DFT results

Formula & Case & Theory & Remark & Shortest Mo-O distance from the solute [Å] & Shortest Mo-Rh distance from the solute [Å] & q$_{Bader}$ of the Mo solute [e] & Atomic magnetic moment of the Mo solute, Hirshfeld partitioning [μ_B] & Volume of the Voronoi polyhedron around the Mo solute [Å³] \\
\hline
molybdenum at the coincidence-lattice interface of rhodium (111) with the oxygen-terminated (0001) face of α-quartz SiO$_{2}$ & most stable site, one solute atom per 0.81 nm², matched at 13:4 surface cells, rotated by 13.9°, SiO2 strained by -1.5% and -1.5% & r2SCAN & an idealized interface, with no sites tried inside the SiO2 & 2.02 & 2.64 & 1.45 & 0.00 & 12.5 \\